Simulation summary

Task: estimate the r2SCAN result for Mg3Rh2Pt [Cmmm].
Answer: principal EFG component V_zz at the Pt site 7.45 ×10²¹ V/m² and asymmetry parameter η of the Pt EFG tensor 0.13

Task: estimate the r2SCAN result for ScRhIr2B [P4/mmm].
Answer: principal EFG component V_zz at the Ir site -15.4 ×10²¹ V/m², asymmetry parameter η of the Ir EFG tensor 0.30, size of the Ir NMR quadrupolar coupling C_Q 305 MHz, maximum iridium nuclear quadrupole resonance (NQR) frequency 155 MHz and principal EFG component V_zz at the B site 0.30 ×10²¹ V/m²

Task: estimate the r2SCAN result for CaPtGaSn [C2/m].
Answer: principal EFG component V_zz at the Pt site -8.59 ×10²¹ V/m² and asymmetry parameter η of the Pt EFG tensor 0.60

Task: estimate the r²SCAN+rVV10 result for Cs8Au2S3 [Cmmm].
Answer: principal EFG component V_zz at the Au site -2.89 ×10²¹ V/m², asymmetry parameter η of the Au EFG tensor 0.25, size of the Au NMR quadrupolar coupling C_Q 38.2 MHz and maximum gold nuclear quadrupole resonance (NQR) frequency 19.3 MHz

Task: estimate the r2SCAN result for Ag5HgSbO6 [P-31c].
Answer: principal EFG component V_zz at the Hg site 15.9 ×10²¹ V/m², asymmetry parameter η of the Hg EFG tensor 0.00, size of the Hg NMR quadrupolar coupling C_Q 149 MHz and maximum mercury nuclear quadrupole resonance (NQR) frequency 74.3 MHz

Task: estimate the r2SCAN result for Ni2PtAu [Pmmm].
Answer: principal EFG component V_zz at the Au site 11.5 ×10²¹ V/m², asymmetry parameter η of the Au EFG tensor 0.89, size of the Au NMR quadrupolar coupling C_Q 152 MHz and maximum gold nuclear quadrupole resonance (NQR) frequency 85.5 MHz

Task: estimate the r2SCAN result for NiPd8Au2 [P-1].
Answer: principal EFG component V_zz at the Au site -2.48 ×10²¹ V/m² and asymmetry parameter η of the Au EFG tensor 0.94

Q: What does r²SCAN+rVV10 give for CaYAuTe3 [P2_1/m]?
A: The principal EFG component V_zz at the Au site is 11.1 ×10²¹ V/m², the asymmetry parameter η of the Au EFG tensor is 0.54, the size of the Au NMR quadrupolar coupling C_Q is 146 MHz and the maximum gold nuclear quadrupole resonance (NQR) frequency is 76.7 MHz.

Q: What does r2SCAN give for YbAu2Si2 [I4/mmm]?
A: The principal EFG component V_zz at the Au site is -8.68 ×10²¹ V/m², the asymmetry parameter η of the Au EFG tensor is 0.00, the size of the Au NMR quadrupolar coupling C_Q is 115 MHz, the maximum gold nuclear quadrupole resonance (NQR) frequency is 57.4 MHz and the principal EFG component V_zz at the Si site is -0.49 ×10²¹ V/m².

Q: What does r2SCAN give for LaIrSb [Pnma]?
A: The principal EFG component V_zz at the Ir site is 10.1 ×10²¹ V/m² and the asymmetry parameter η of the Ir EFG tensor is 0.62.

Q: What does r2SCAN give for Pt2HfGa [P63/mmc]?
A: The principal EFG component V_zz at the Pt site is -16.0 ×10²¹ V/m² and the asymmetry parameter η of the Pt EFG tensor is 0.00.

Q: What does r²SCAN+rVV10 give for Cs3CaHg2Br9 [P-3m1]?
A: The principal EFG component V_zz at the Hg site is -0.156 ×10²¹ V/m² and the asymmetry parameter η of the Hg EFG tensor is 0.00.